crystal	symmetry	system	functional	electron affinity [eV]
AlTlFr₂F₆(110) surface	Fm3̄m	d_slab = 6.4 Å	DFT-r2SCAN	1.4
InGa2Te2Se	Cm	sheet, 2 layers	DFT-r2SCAN	3.7